ωB97X-D3(BJ) gives the gas-phase oxidative addition IrCp + CH3OH → IrH(CH3O)Cp a Hirshfeld atomic charge on iridium in reactant 1 of 0.05 e, a length of the reacting O–H bond in the second reactant of 0.96 Å, a MBO(O–H) for the reacting bond in the second reactant of 0.98 and a q(O) (Hirshfeld, second reactant) of -0.26 e.